First-principles data

r²SCAN+U predicts that monoclinic Cu1 O6 W1 Yb2 (C2/m, no. 12) has an unsigned on-site spin magnetic moment (Yb, w/ SOC) of 0.37 μ_B and a total spin moment (SOC included) of 0.75 μB per formula unit. DFT (r2SCAN) gives tetragonal CaAlCmO₄ (I4mm, no. 107) a Cm-site μ_spin magnitude (incl. SO coupling) of 6.18 μ_B. DFT (r2SCAN) predicts that trigonal Li1 Np1 O6 Pa1 (P3̄1c, no. 163) has an unsigned on-site spin magnetic moment (Np, w/ SOC) of 0.95 μ_B. DFT (r2SCAN) predicts that Sr2LaPuO6 (P21/c) has an unsigned on-site spin magnetic moment (Pu, w/ SOC) of 2.56 μ_B.